DFT results

Task: estimate the r2SCAN meta-GGA result for Y3Ir2In4 [P-6].
Answer: Fermi-level DOS including spin-orbit effects 0.57 per eV per atom